First-principles data

α-quartz silicon(IV) oxide, tin substituting for silicon neighboring the oxygen vacancy, charge -1, spin 1/2, about C1 symmetry, nucleus: Si with 3 O at 1.63 to 1.64 Å, 2.7 Å from the atom with the most spin by PBEsol on HSE06 geometries → net spin on the atom (in its Voronoi cell) 0.299 electrons
HCN* dissociation to CH* + N* at the (110) surface of tungsten by optB88-vdW//rev-vdW-DF2 (remark: not checked against measurements) → reaction energy (each species adsorbed separately) -0.84 eV